Task: estimate the r²SCAN result for palladium at the Σ7 (21-30)[0001] symmetric tilt grain boundary in hcp ruthenium (Ru substitutional site, 0.6 Å off the boundary plane, 1 solute/0.61 nm²) (remark: this method missed its lab check).
Answer: segregation energy from substitutional solution in bulk ruthenium (negative when the solute is bound) -0.25 eV